Relaxed structures from a DFT study of an extra O atom in amorphous Ni55W45

They can include metastable forms, forms that only their symmetry keeps from distorting, and reference structures, such as a clean host or a free molecule. Many lattices were held, and may come from another functional. Learned potentials proposed many of the starting structures, and made any amorphous part.

A cell of the glass after its guest was taken out (55 Ni and 45 W atoms), relaxed in r2SCAN:
100
Lattice="11.0281 0.0096 0.1203 0.01 10.634 -0.0949 0.1204 -0.0952 11.0632" pbc="T T T"
Ni 3.917 3.363 0.049
Ni 5.511 1.39 0.068
W 0.485 8.067 0.064
Ni 8.829 4.445 0.408
Ni 6.931 10.17 0.637
W 3.266 7.9 0.708
Ni 4.525 5.651 0.782
W 6.326 3.68 0.905
W 2.414 1.562 1.117
W 5.844 7.916 1.304
Ni 1.688 4.776 1.383
W 4.364 10.284 1.374
W 10.722 3.077 1.507
Ni 8.381 8.525 1.817
Ni 7.961 6.113 1.929
W 9.028 0.436 2.114
Ni 6.756 1.528 2.146
Ni 1.981 9.58 2.079
W 10.345 5.684 2.182
Ni 4.488 1.978 2.348
Ni 1.323 7.217 2.264
Ni 10.647 9.043 2.4
Ni 0.516 0.853 2.459
W 3.763 4.17 2.503
W 8.32 3.481 2.727
Ni 5.97 5.41 2.917
Ni 6.647 9.933 2.941
Ni 1.532 3.013 3.131
W 3.893 6.841 3.075
Ni 4.441 9.08 3.543
W 6.954 7.579 3.737
Ni 9.969 2.011 3.911
W 1.739 5.502 3.94
W 2.682 0.502 3.976
W 6.038 3.233 4.044
Ni 8.444 5.542 4.167
Ni 7.722 1.209 4.279
W 10.147 7.323 4.309
Ni 5.135 0.847 4.388
W 1.542 8.452 4.444
W 8.72 9.56 4.387
Ni 10.993 10.398 4.429
Ni 3.502 2.73 4.594
W 10.624 4.357 4.684
Ni 4.312 5.063 4.806
Ni 6.237 9.645 5.316
W 0.908 2.072 5.363
Ni 5.197 7.422 5.394
Ni 6.601 5.295 5.489
W 8.403 3.284 5.606
Ni 2.998 6.838 5.676
W 3.7 9.495 5.822
Ni 9.53 0.95 6.091
W 2.301 4.204 6.243
Ni 0.65 6.277 6.184
W 7.594 7.669 6.276
Ni 4.995 3.4 6.391
W 1.208 10.454 6.429
W 6.604 1.435 6.461
W 10.26 8.67 6.536
W 3.617 1.415 6.837
W 9.276 5.731 6.765
Ni 7.978 9.989 6.986
Ni 1.78 8.214 7.142
Ni 10.418 3.187 7.172
W 5.008 5.753 7.284
Ni 6.969 4.101 7.488
Ni 5.353 10.322 7.555
Ni 4.369 8.054 7.709
Ni 2.663 6.101 7.917
Ni 8.36 2.196 8.097
W 1.332 1.764 8.27
Ni 2.989 10.089 8.28
Ni 0.863 4.552 8.355
W 9.92 0.412 8.529
W 3.328 3.556 8.547
W 7.242 6.302 8.638
Ni 8.956 8.233 8.569
W 0.225 6.972 8.716
W 5.758 2.177 8.845
Ni 0.685 9.491 8.945
Ni 9.536 5.11 9.048
W 7.303 -0.011 9.34
Ni 2.634 7.923 9.423
Ni 5.357 4.624 9.547
Ni 7.606 3.836 9.672
Ni 3.457 1.299 9.799
W 10.293 2.901 9.794
Ni 4.99 7.018 9.842
W 4.907 9.514 9.925
Ni 7.132 8.223 10.174
W 2.711 5.521 10.27
Ni 1.656 3.069 10.466
Ni 0.222 5.103 10.702
W 9.426 9.525 10.708
Ni 2.425 9.935 10.711
W 9.306 6.829 10.886
W 0.282 0.58 11.006
Ni 6.882 5.86 11.012
W 8.351 1.691 11.06

A cell of the glass after its guest was taken out (55 Ni and 45 W atoms), relaxed in r2SCAN:
100
Lattice="11.0281 0.0096 0.1203 0.01 10.634 -0.0949 0.1204 -0.0952 11.0632" pbc="T T T"
Ni 5.529 1.386 0.1
Ni 3.974 3.352 0.092
W 0.46 8.053 0.118
Ni 8.885 4.373 0.389
Ni 6.949 10.183 0.679
Ni 4.801 5.674 0.778
W 3.275 7.859 0.752
W 6.424 3.711 0.864
W 2.42 1.548 1.157
W 5.82 7.958 1.372
W 4.371 10.304 1.435
Ni 1.55 4.732 1.466
W 10.7 3.024 1.559
Ni 7.741 6.023 1.683
Ni 8.4 8.427 1.803
W 9.029 0.411 2.133
Ni 2.003 9.521 2.144
Ni 6.729 1.526 2.174
W 10.222 5.706 2.17
Ni 1.315 7.159 2.286
Ni 4.47 2.048 2.371
W 3.721 4.271 2.445
Ni 10.662 9.014 2.441
Ni 0.513 0.792 2.46
W 8.312 3.451 2.727
Ni 5.975 5.335 2.983
Ni 6.674 9.911 2.978
W 3.908 6.824 3.126
Ni 1.529 2.958 3.156
Ni 4.452 9.072 3.59
W 6.932 7.538 3.721
Ni 9.988 1.986 3.938
W 2.683 0.505 3.999
W 1.749 5.471 3.982
W 6.031 3.2 4.09
Ni 8.407 5.536 4.091
Ni 7.732 1.179 4.295
W 10.179 7.284 4.329
Ni 5.14 0.824 4.391
W 8.747 9.524 4.375
W 1.554 8.422 4.472
Ni 11.015 10.378 4.471
Ni 3.512 2.758 4.601
W 10.603 4.346 4.664
Ni 4.33 5.058 4.848
W 0.924 2.066 5.396
Ni 6.241 9.616 5.36
Ni 6.619 5.277 5.537
Ni 5.213 7.416 5.474
W 8.4 3.264 5.607
Ni 2.998 6.809 5.73
W 3.663 9.504 5.847
Ni 9.504 0.907 6.105
Ni 0.655 6.237 6.221
W 7.716 7.564 6.168
W 2.319 4.198 6.299
Ni 4.995 3.425 6.437
W 6.599 1.421 6.472
W 1.194 10.437 6.475
W 10.258 8.632 6.569
W 3.587 1.449 6.824
W 9.276 5.668 6.801
Ni 7.978 9.927 6.994
Ni 10.425 3.185 7.183
Ni 1.756 8.18 7.18
W 5.087 5.8 7.392
Ni 6.976 4.086 7.536
Ni 5.272 10.381 7.587
Ni 4.146 8.059 7.726
Ni 2.709 6.072 8.016
Ni 8.362 2.117 8.083
Ni 6.414 8.285 8.101
W 1.373 1.805 8.279
Ni 2.932 10.121 8.337
Ni 0.911 4.525 8.395
W 9.919 0.347 8.534
W 3.376 3.57 8.606
Ni 8.901 8.183 8.588
W 0.179 6.945 8.725
W 5.755 2.141 8.878
W 7.314 6.137 8.971
Ni 0.69 9.46 8.983
Ni 9.594 4.987 9.054
W 7.293 10.55 9.259
Ni 2.563 7.893 9.499
Ni 5.433 4.615 9.636
Ni 7.651 3.705 9.686
Ni 3.456 1.299 9.848
W 10.347 2.807 9.819
Ni 5.003 7.051 9.827
W 4.873 9.533 9.982
W 2.8 5.484 10.419
Ni 7.198 8.16 10.376
Ni 1.697 3.061 10.524
Ni 0.249 5.069 10.714
W 9.437 9.488 10.726
W 9.325 6.738 10.834
Ni 2.43 9.906 10.785
W 0.302 0.563 10.983
W 8.388 1.635 11.096

A cell of the glass after its guest was taken out (55 Ni and 45 W atoms), relaxed in r2SCAN:
100
Lattice="11.0281 0.0096 0.1203 0.01 10.634 -0.0949 0.1204 -0.0952 11.0632" pbc="T T T"
W 0.553 8.13 0.055
W 8.409 1.75 0.169
Ni 3.876 3.407 0.157
Ni 8.834 4.414 0.361
Ni 6.974 10.234 0.61
W 3.353 7.915 0.74
Ni 4.799 5.72 0.767
W 2.376 1.595 1.145
W 6.354 3.732 1.069
W 5.922 7.981 1.288
W 4.424 10.395 1.323
Ni 1.619 4.736 1.412
W 10.745 3.054 1.567
Ni 7.746 6.033 1.734
Ni 8.424 8.484 1.828
Ni 2.029 9.58 2.092
W 9.052 0.353 2.194
Ni 6.723 1.509 2.159
W 10.278 5.656 2.205
Ni 1.368 7.19 2.221
Ni 4.449 2.04 2.372
Ni 10.694 9.022 2.379
Ni 0.524 0.845 2.531
W 3.772 4.287 2.493
W 8.377 3.453 2.74
Ni 6.679 9.91 2.933
Ni 5.981 5.371 3.053
W 3.94 6.832 3.122
Ni 1.617 2.994 3.179
Ni 4.435 9.102 3.46
W 6.943 7.552 3.698
W 1.752 5.518 3.939
W 2.706 0.507 3.982
Ni 9.951 1.971 4
W 6.032 3.197 4.082
Ni 8.433 5.559 4.103
Ni 7.736 1.225 4.233
W 10.194 7.35 4.308
Ni 5.183 0.793 4.36
W 8.694 9.541 4.434
W 1.58 8.43 4.456
Ni 10.975 10.33 4.476
Ni 3.589 2.73 4.643
W 10.624 4.318 4.606
Ni 4.337 5.045 4.888
Ni 6.234 9.538 5.329
W 0.94 2.029 5.357
Ni 5.26 7.377 5.514
W 8.286 3.297 5.643
Ni 6.606 5.26 5.574
Ni 3.028 6.815 5.708
W 3.673 9.469 5.785
Ni 9.421 0.847 6.123
Ni 0.702 6.273 6.15
W 7.79 7.444 6.123
W 2.318 4.21 6.228
W 6.694 1.23 6.414
W 1.199 10.416 6.445
Ni 5.208 3.42 6.49
W 10.224 8.637 6.631
W 9.469 5.58 6.734
W 3.616 1.415 6.793
Ni 10.406 3.081 7.115
Ni 7.975 9.74 7.113
Ni 1.746 8.189 7.158
W 4.963 5.71 7.431
Ni 5.33 10.23 7.522
Ni 4.107 7.995 7.699
Ni 7.207 4.688 7.823
Ni 8.286 2.321 7.977
Ni 2.57 6.063 7.978
Ni 6.376 7.992 8.022
W 1.354 1.764 8.264
Ni 0.733 4.563 8.276
Ni 2.978 10.127 8.292
W 9.908 0.534 8.543
W 3.264 3.567 8.522
Ni 8.706 7.454 8.509
W 5.591 2.084 8.658
W 0.158 6.973 8.718
Ni 0.695 9.534 8.929
Ni 9.333 5.058 9.104
W 7.29 0.142 9.313
Ni 2.591 7.916 9.47
Ni 5.278 4.541 9.617
Ni 3.448 1.321 9.845
W 10.297 2.888 9.794
Ni 7.382 3.352 9.831
Ni 4.993 7.056 9.842
W 4.942 9.574 9.917
W 7.18 5.851 10.25
Ni 7.217 8.322 10.2
W 2.791 5.525 10.381
Ni 1.644 3.066 10.469
W 9.417 9.553 10.58
Ni 0.238 5.101 10.678
Ni 2.468 9.94 10.738
W 0.309 0.531 11.027
W 9.439 6.89 10.997
Ni 5.749 1.454 11.073

A cell of the glass with one added O atom (55 Ni, 1 O and 45 W atoms), relaxed in r2SCAN:
101
Lattice="10.9263 0.1118 0.0852 0.1116 10.6357 0.0921 0.0875 0.0891 11.1491" pbc="T T T"
W 1.439 9.748 0.128
W 4.169 5.071 0.175
W 9.107 7.694 0.434
W 4.652 8.27 0.41
Ni 1.535 5.282 0.629
Ni 4.176 2.339 0.813
Ni 9.972 5.366 0.79
O 10.57 9.089 0.833
W 7.475 5.206 1.046
Ni 3.864 10.506 1.03
Ni 9.541 1.658 1.401
Ni 0.272 3.328 1.352
Ni 0.571 7.236 1.46
Ni 6.12 10.248 1.52
W 1.893 1.23 1.626
W 6.911 1.91 1.845
Ni 8.417 10.264 1.825
Ni 5.492 6.592 1.986
Ni 2.498 8.58 1.968
Ni 7.265 8.127 2.141
W 5.254 4.091 2.42
W 3.072 6.314 2.382
W 2.499 3.681 2.463
Ni 10.834 10.16 2.45
Ni 9.351 6.711 2.685
W 9.129 3.825 2.762
Ni 0.38 5.25 2.997
W 4.407 1.275 3.077
W 4.743 8.887 3.058
Ni 0.24 1.726 3.323
W 7.281 5.652 3.609
Ni 2.102 10.101 3.596
W 8.737 1.397 3.809
W 0.581 7.777 3.866
W 8.997 8.945 3.872
W 6.697 10.585 3.983
W 6.532 3.107 4.4
Ni 2.244 5.615 4.542
W 4.828 6.077 4.546
Ni 2.956 7.997 4.584
Ni 6.607 7.973 4.583
W 2.467 1.405 4.82
W 0.854 3.484 4.817
Ni 10.9 10.392 4.848
W 3.829 3.676 4.885
Ni 8.958 6.743 5.045
Ni 4.063 10.036 5.171
W 9.059 4.164 5.348
Ni 5.07 1.455 5.598
Ni 0.116 5.721 5.57
Ni 10.082 1.861 5.808
Ni 8.681 10.282 5.853
Ni 1.83 9.695 6.217
W 6.906 5.587 6.256
W 10.617 8.171 6.374
W 7.63 1.813 6.471
W 6.122 9.815 6.492
Ni 7.978 8.189 6.627
W 2.437 6.898 6.722
Ni 5.42 7.402 6.673
Ni 1.18 1.638 6.83
Ni 2.027 4.449 6.782
Ni 3.553 2.724 7.084
Ni 5.919 3.429 7.066
Ni 10.703 3.85 7.293
Ni 4.32 5.218 7.277
Ni 9.069 6.109 7.339
Ni 3.761 8.839 7.342
W 10.483 10.479 7.446
W 3.329 0.473 7.634
Ni 5.554 1.142 7.93
Ni 8.341 3.986 7.88
Ni 0.389 6.041 7.929
W 7.892 10.507 8.427
Ni 7.085 7.447 8.63
W 9.727 1.994 8.666
Ni 1.784 2.782 8.736
W 1.434 8.327 8.67
Ni 1.23 0.244 8.821
W 9.546 8.103 8.778
Ni 5.578 9.394 8.87
Ni 7.082 2.43 9.091
W 6.34 5.036 9.071
W 4.39 7.124 9.073
W 4.376 3.243 9.35
W 2.505 5.41 9.272
W 10.984 4.403 9.848
Ni 3.382 9.527 9.75
Ni 8.744 5.929 9.854
Ni 2.964 1.216 10.213
Ni 0.277 6.732 10.191
W 5.521 0.775 10.347
W 9.996 10.137 10.267
W 0.389 1.684 10.669
W 7.316 9.251 10.746
Ni 8.044 1.074 10.762
W 8.745 3.441 10.773
Ni 6.498 6.878 10.834
Ni 2.562 7.421 10.929
Ni 2.297 3.346 10.976
Ni 6.231 3.416 11.123

A cell of the glass with one added O atom (55 Ni, 1 O and 45 W atoms), relaxed in r2SCAN:
101
Lattice="10.9263 0.1118 0.0852 0.1116 10.6357 0.0921 0.0875 0.0891 11.1491" pbc="T T T"
W 4.144 5.084 0.183
W 1.458 9.799 0.183
W 8.819 7.58 0.352
W 4.55 8.339 0.484
Ni 9.87 5.389 0.679
Ni 1.367 5.452 0.729
Ni 4.115 2.344 0.912
W 7.336 5.26 0.938
Ni 0.165 3.405 1.217
Ni 0.107 7.854 1.165
Ni 3.749 10.582 1.189
Ni 9.555 1.623 1.357
W 1.703 1.409 1.577
Ni 6.024 10.271 1.595
W 6.982 1.821 1.712
Ni 8.461 10.185 1.692
Ni 5.427 6.594 2.006
Ni 2.251 8.571 2.078
Ni 7.166 8.166 2.23
W 5.403 4.025 2.322
W 2.479 3.856 2.369
W 3.076 6.366 2.41
Ni 10.888 10.242 2.354
W 8.827 3.762 2.517
Ni 9.135 6.502 2.6
W 4.621 8.894 3.101
W 4.437 1.302 3.235
Ni 0.135 4.831 3.201
Ni 10.934 2.359 3.408
Ni 2.464 10.434 3.358
W 0.422 7.293 3.541
W 7.033 5.608 3.719
W 9.192 8.858 3.662
W 8.796 1.211 3.761
W 6.714 10.506 3.977
O 3 2.796 4.065
W 6.727 2.852 4.371
Ni 2.488 8.179 4.545
Ni 2.258 5.569 4.577
W 4.663 6.609 4.666
Ni 6.778 8.025 4.678
W 0.403 10.414 4.688
W 4.423 4.041 4.905
Ni 8.979 6.648 4.969
W 1.235 3.228 5.095
W 9.169 4.047 5.111
Ni 2.664 1.101 5.232
Ni 4.18 9.88 5.242
Ni 0.13 5.524 5.573
Ni 5.151 1.381 5.659
Ni 10.088 1.8 5.831
Ni 8.801 10.145 5.788
W 10.821 8.166 6.058
W 6.924 5.473 6.252
W 7.67 1.666 6.506
Ni 1.935 9.711 6.514
W 6.202 9.731 6.559
W 2.544 6.997 6.741
Ni 8.094 8.088 6.658
Ni 1.128 1.514 6.921
Ni 3.494 2.809 6.915
Ni 2.014 4.61 6.926
Ni 5.588 7.351 6.88
Ni 5.925 3.344 7.056
Ni 9.153 5.995 7.243
Ni 10.708 3.809 7.284
Ni 4.357 5.202 7.303
Ni 3.899 8.884 7.432
W 10.515 10.306 7.541
W 3.406 0.578 7.749
Ni 8.336 3.881 7.726
Ni 0.411 6.153 7.897
Ni 5.653 1.077 7.965
W 7.981 10.432 8.441
W 9.744 1.892 8.602
Ni 1.781 2.801 8.709
W 9.562 8.067 8.681
W 1.502 8.318 8.713
Ni 7.155 7.559 8.768
Ni 1.272 0.191 8.875
W 6.371 5.019 9.044
Ni 5.603 9.442 8.968
Ni 7.093 2.429 9.077
W 4.359 7.139 9.123
W 4.323 3.255 9.27
W 2.465 5.48 9.326
Ni 8.716 5.876 9.717
W 10.993 4.448 9.81
Ni 3.4 9.557 9.784
Ni 0.198 6.84 10.182
Ni 2.951 1.267 10.262
W 5.485 0.868 10.398
W 10.033 9.907 10.519
W 0.334 1.689 10.6
Ni 8.182 1.06 10.674
W 8.737 3.473 10.652
Ni 6.337 6.972 10.832
W 7.213 9.372 10.822
Ni 2.256 3.457 10.974
Ni 2.494 7.482 11.001
Ni 6.15 3.384 11.055

A cell of the glass after its guest was taken out (55 Ni and 45 W atoms), relaxed in r2SCAN:
100
Lattice="10.9263 0.1118 0.0852 0.1116 10.6357 0.0921 0.0875 0.0891 11.1491" pbc="T T T"
W 4.138 5.051 0.209
W 1.485 9.769 0.169
W 8.841 7.563 0.352
W 4.556 8.312 0.556
Ni 9.906 5.366 0.715
Ni 4.123 2.342 0.827
Ni 1.436 5.388 0.793
W 7.376 5.245 0.981
Ni 3.781 10.56 1.136
Ni 0.208 3.365 1.245
Ni 0.114 7.854 1.211
Ni 9.575 1.604 1.372
W 1.804 1.409 1.615
Ni 6.047 10.245 1.59
W 7.03 1.807 1.682
Ni 8.477 10.173 1.658
Ni 5.413 6.562 2.066
Ni 2.311 8.528 2.088
Ni 7.178 8.131 2.199
W 5.361 3.971 2.345
Ni 10.918 10.264 2.311
W 2.512 3.747 2.532
W 8.902 3.741 2.521
W 3.076 6.309 2.483
Ni 9.164 6.494 2.632
W 4.481 1.326 3.121
Ni 0.207 4.878 3.2
W 4.65 8.916 3.208
Ni 2.412 10.384 3.345
Ni 0.118 2.258 3.385
W 0.439 7.354 3.612
W 9.221 8.874 3.605
W 7.043 5.598 3.723
W 8.864 1.206 3.789
W 6.742 10.556 3.954
W 6.735 2.861 4.336
Ni 2.278 5.587 4.648
Ni 2.519 8.195 4.604
Ni 2.653 1.607 4.688
W 4.668 6.643 4.729
Ni 6.835 8.056 4.675
W 0.37 10.455 4.699
W 4.368 4.027 4.835
Ni 8.944 6.716 4.996
W 9.147 4.098 5.08
W 1.201 3.395 5.16
Ni 3.92 10.132 5.273
Ni 5.095 1.453 5.591
Ni 11.026 5.705 5.674
Ni 8.658 9.966 5.731
Ni 10.095 1.917 5.858
W 6.885 5.476 6.247
W 10.735 8.131 6.176
W 7.648 1.598 6.456
Ni 1.853 9.668 6.548
W 6.092 9.74 6.456
Ni 1.252 1.433 6.731
Ni 3.436 2.804 6.803
W 2.53 6.993 6.793
Ni 7.992 8.019 6.763
Ni 5.914 3.331 7.028
Ni 2.025 4.637 7.019
Ni 5.587 7.362 6.961
Ni 10.698 3.875 7.335
Ni 4.359 5.199 7.332
Ni 9.123 5.964 7.269
Ni 3.871 8.895 7.39
W 10.437 10.365 7.46
Ni 8.311 3.813 7.64
W 3.384 0.594 7.726
Ni 5.635 1.076 7.92
Ni 0.394 6.152 7.954
W 7.962 10.43 8.424
W 9.76 1.908 8.601
Ni 1.752 2.744 8.664
W 9.563 8.047 8.703
Ni 1.221 0.217 8.815
W 1.459 8.345 8.761
Ni 7.158 7.498 8.862
Ni 5.621 9.402 8.9
W 6.381 4.989 9.034
Ni 7.101 2.407 9.066
W 4.365 7.151 9.15
W 4.323 3.233 9.221
W 2.47 5.498 9.374
Ni 8.745 5.833 9.741
Ni 3.43 9.546 9.773
W 11.026 4.42 9.853
Ni 2.936 1.238 10.229
Ni 0.224 6.818 10.243
W 5.503 0.843 10.366
W 10.061 9.903 10.483
Ni 8.205 1.034 10.649
W 0.351 1.654 10.626
W 8.745 3.451 10.667
W 7.21 9.335 10.797
Ni 6.31 6.924 10.899
Ni 2.271 3.425 10.951
Ni 2.506 7.466 11.035
Ni 6.161 3.39 11.051

A cell of the glass after its guest was taken out (55 Ni and 45 W atoms), relaxed in r2SCAN:
100
Lattice="10.9263 0.1118 0.0852 0.1116 10.6357 0.0921 0.0875 0.0891 11.1491" pbc="T T T"
W 1.494 9.725 0.106
W 4.107 5.075 0.196
W 8.922 7.589 0.439
W 4.605 8.273 0.469
Ni 1.452 5.342 0.68
Ni 4.142 2.354 0.791
Ni 9.964 5.365 0.779
Ni 3.849 10.535 1.045
W 7.452 5.219 1.098
Ni 0.25 3.297 1.314
Ni 0.302 7.606 1.285
Ni 9.592 1.554 1.398
Ni 6.091 10.266 1.544
W 1.89 1.275 1.627
W 7.012 1.876 1.731
Ni 8.463 10.157 1.687
Ni 5.4 6.564 2.04
Ni 2.401 8.647 2.034
Ni 7.144 8.126 2.192
Ni 10.906 10.08 2.271
W 5.236 4.043 2.387
W 2.987 6.37 2.386
W 2.478 3.708 2.495
W 9.077 3.74 2.652
Ni 9.189 6.562 2.693
Ni 0.327 5.177 3.005
W 4.477 1.323 3.072
W 4.677 8.909 3.119
Ni 0.256 1.813 3.345
Ni 2.072 10.269 3.617
W 7.074 5.54 3.724
W 0.489 7.638 3.719
W 9.102 8.893 3.665
W 8.83 1.264 3.808
W 6.73 10.546 3.944
W 6.711 2.878 4.343
Ni 2.27 5.632 4.551
W 4.695 6.553 4.595
Ni 2.704 8.133 4.605
Ni 6.784 8.031 4.68
W 2.582 1.541 4.81
Ni 10.9 10.344 4.81
W 0.994 3.497 4.901
W 4.274 3.971 4.865
Ni 8.915 6.726 5.036
W 9.094 4.134 5.246
Ni 4.039 10.09 5.191
Ni 5.104 1.458 5.598
Ni 11.022 5.811 5.634
Ni 10.141 1.884 5.786
Ni 8.639 10.068 5.775
W 6.875 5.506 6.265
W 10.648 8.145 6.283
Ni 1.819 9.784 6.325
W 7.694 1.696 6.495
W 6.121 9.783 6.475
Ni 7.982 8.08 6.746
Ni 1.202 1.624 6.824
W 2.514 6.936 6.76
Ni 3.51 2.829 6.933
Ni 2.012 4.555 6.861
Ni 5.538 7.394 6.876
Ni 5.94 3.363 7.065
Ni 10.702 3.873 7.304
Ni 4.344 5.208 7.312
Ni 9.105 6.017 7.319
Ni 3.8 8.897 7.319
W 10.438 10.431 7.427
W 3.375 0.583 7.669
Ni 8.336 3.899 7.805
Ni 5.645 1.093 7.93
Ni 0.417 6.111 7.934
W 7.98 10.455 8.45
W 9.779 1.942 8.633
Ni 1.779 2.796 8.715
W 9.554 8.081 8.738
W 1.45 8.349 8.69
Ni 1.233 0.219 8.784
Ni 7.132 7.461 8.794
Ni 5.614 9.392 8.861
W 6.34 5.02 9.044
Ni 7.105 2.427 9.125
W 4.374 7.165 9.114
W 4.362 3.22 9.291
W 2.491 5.446 9.322
Ni 3.425 9.546 9.711
Ni 8.733 5.86 9.828
W 10.987 4.419 9.862
Ni 2.945 1.224 10.207
Ni 0.212 6.812 10.207
W 5.533 0.827 10.351
W 10.055 9.912 10.537
W 0.377 1.626 10.65
Ni 8.18 1.027 10.695
W 8.754 3.426 10.796
W 7.23 9.282 10.773
Ni 6.413 6.854 10.896
Ni 2.263 3.38 10.972
Ni 2.52 7.445 10.967
Ni 6.189 3.457 11.114

A cell of the glass with one added O atom (55 Ni, 1 O and 45 W atoms), relaxed in r2SCAN:
101
Lattice="10.9263 0.1118 0.0852 0.1116 10.6357 0.0921 0.0875 0.0891 11.1491" pbc="T T T"
W 4.094 4.984 0.214
W 4.861 8.199 0.37
Ni 1.484 5.302 0.639
Ni 9.667 5.538 0.685
Ni 4.129 2.286 0.817
W 9.54 8.239 0.846
Ni 3.863 10.409 0.987
Ni 0.158 3.415 1.261
Ni 9.473 1.728 1.391
Ni 7.32 4.648 1.389
Ni 0.684 7.273 1.502
Ni 6.125 10.299 1.452
W 1.89 1.159 1.624
Ni 8.428 10.337 1.789
W 6.868 1.938 1.857
Ni 2.567 8.554 1.948
Ni 5.606 6.474 1.999
Ni 7.22 8.228 2.195
Ni 10.855 10.101 2.257
W 5.164 4.043 2.436
W 3.161 6.273 2.445
W 2.39 3.65 2.461
Ni 9.34 6.681 2.676
W 9.171 3.856 2.812
Ni 0.364 5.228 3.017
W 4.785 8.822 3.004
W 4.362 1.221 3.056
Ni 0.213 1.78 3.275
W 7.274 5.669 3.63
Ni 2.043 10.072 3.568
W 8.703 1.447 3.806
W 9.05 9.002 3.791
W 0.527 7.778 3.852
W 6.679 10.577 3.947
W 6.502 3.131 4.405
Ni 2.938 7.996 4.536
Ni 2.227 5.619 4.552
W 4.836 6.111 4.58
Ni 6.666 7.991 4.614
W 2.431 1.38 4.803
W 3.789 3.694 4.843
Ni 10.881 10.42 4.805
W 0.834 3.481 4.852
Ni 8.981 6.815 4.983
Ni 4.062 10.018 5.12
W 9.067 4.206 5.348
Ni 5.024 1.461 5.568
Ni 0.131 5.744 5.605
Ni 10.057 1.876 5.809
Ni 8.66 10.303 5.818
Ni 1.816 9.687 6.199
W 6.9 5.606 6.278
W 7.596 1.821 6.437
W 10.603 8.196 6.396
W 6.119 9.832 6.468
Ni 7.983 8.217 6.637
W 2.395 6.931 6.683
Ni 1.153 1.637 6.827
Ni 1.985 4.491 6.813
Ni 5.473 7.431 6.754
Ni 3.472 2.736 7.039
Ni 5.855 3.412 7.057
Ni 9.096 6.126 7.213
Ni 10.683 3.878 7.345
Ni 4.293 5.217 7.251
Ni 3.77 8.879 7.31
W 10.443 10.482 7.449
W 3.298 0.49 7.634
Ni 8.311 3.968 7.807
Ni 5.546 1.121 7.899
Ni 0.345 6.098 8.027
W 7.892 10.546 8.425
W 9.741 2.017 8.692
Ni 7.164 7.413 8.666
W 1.481 8.347 8.677
Ni 1.213 0.247 8.819
Ni 1.718 2.772 8.755
W 9.509 8.139 8.81
Ni 5.634 9.358 8.88
Ni 7.075 2.434 9.037
W 6.329 4.988 8.985
W 4.253 7.146 8.97
W 4.297 3.143 9.316
W 2.447 5.379 9.273
Ni 8.927 5.756 9.503
Ni 3.44 9.52 9.769
W 11.001 4.436 9.97
Ni 2.894 1.169 10.248
W 5.465 0.786 10.309
Ni 0.251 6.93 10.29
W 10.047 10.184 10.308
O 5.522 6.334 10.419
W 0.352 1.633 10.725
W 7.431 9.203 10.749
Ni 7.976 1.123 10.756
W 8.683 3.509 10.755
Ni 2.645 7.397 10.944
Ni 2.263 3.325 10.995
Ni 6.168 3.361 11.048
W 7.452 6.7 11.237
W 1.464 9.652 11.227

A cell of the glass after its guest was taken out (55 Ni and 45 W atoms), relaxed in r2SCAN:
100
Lattice="10.9263 0.1118 0.0852 0.1116 10.6357 0.0921 0.0875 0.0891 11.1491" pbc="T T T"
W 4.09 5.038 0.2
W 4.788 8.169 0.409
Ni 1.45 5.326 0.644
Ni 9.627 5.52 0.688
Ni 4.149 2.313 0.802
W 9.401 8.133 0.768
Ni 3.859 10.44 0.992
Ni 0.167 3.408 1.264
Ni 9.503 1.68 1.392
Ni 7.325 4.68 1.449
Ni 6.137 10.281 1.426
Ni 0.629 7.323 1.493
W 1.887 1.182 1.611
W 6.877 1.951 1.82
Ni 8.438 10.291 1.774
Ni 5.58 6.454 1.989
Ni 2.538 8.591 1.964
Ni 7.194 8.196 2.181
Ni 10.873 10.015 2.235
W 2.414 3.681 2.445
W 5.161 4.043 2.438
W 3.132 6.319 2.422
Ni 9.379 6.664 2.701
W 9.182 3.829 2.786
W 4.377 1.225 3.049
Ni 0.385 5.221 3.023
W 4.777 8.86 3.031
Ni 0.232 1.765 3.287
W 7.287 5.704 3.637
Ni 2.045 10.098 3.586
W 8.713 1.428 3.795
W 9.056 8.976 3.777
W 0.544 7.773 3.856
W 6.692 10.576 3.929
W 6.52 3.137 4.384
Ni 2.24 5.624 4.554
W 4.818 6.114 4.559
Ni 2.941 8.004 4.564
Ni 6.649 8.005 4.61
W 2.448 1.383 4.813
Ni 10.882 10.4 4.805
W 0.865 3.484 4.86
W 3.811 3.687 4.864
Ni 9 6.827 5.002
Ni 4.066 10.012 5.16
W 9.106 4.222 5.315
Ni 5.054 1.455 5.555
Ni 0.152 5.745 5.626
Ni 10.072 1.874 5.802
Ni 8.662 10.287 5.809
W 6.912 5.609 6.223
Ni 1.831 9.703 6.238
W 7.612 1.812 6.434
W 10.629 8.188 6.408
W 6.135 9.835 6.483
Ni 7.989 8.211 6.638
W 2.427 6.924 6.72
Ni 5.453 7.427 6.706
Ni 1.169 1.632 6.834
Ni 2.001 4.483 6.83
Ni 5.855 3.417 7.009
Ni 3.493 2.72 7.055
Ni 9.09 6.113 7.224
Ni 10.684 3.877 7.348
Ni 4.291 5.236 7.253
Ni 3.777 8.833 7.388
W 10.441 10.489 7.448
W 3.327 0.468 7.659
Ni 8.31 3.946 7.757
Ni 5.558 1.162 7.894
Ni 0.351 6.083 8.037
W 7.901 10.551 8.429
Ni 7.099 7.441 8.64
W 9.73 2.018 8.698
W 1.486 8.332 8.688
Ni 1.208 0.245 8.813
Ni 1.714 2.798 8.751
W 9.508 8.119 8.785
W 6.32 5.022 8.925
Ni 5.611 9.444 8.881
Ni 7.086 2.45 9.075
W 4.503 7.103 9.138
W 4.296 3.204 9.331
W 2.507 5.437 9.305
Ni 8.898 5.762 9.513
Ni 3.442 9.51 9.793
W 11.007 4.445 9.975
Ni 2.913 1.187 10.223
W 5.487 0.851 10.319
Ni 0.23 6.922 10.291
W 10.034 10.136 10.335
W 0.358 1.632 10.704
W 7.369 9.11 10.722
Ni 7.999 1.077 10.752
W 8.687 3.493 10.808
Ni 2.259 3.337 11.002
Ni 6.159 3.5 11.042
Ni 2.626 7.412 10.957
W 7.078 6.534 11.054
W 1.469 9.674 11.223
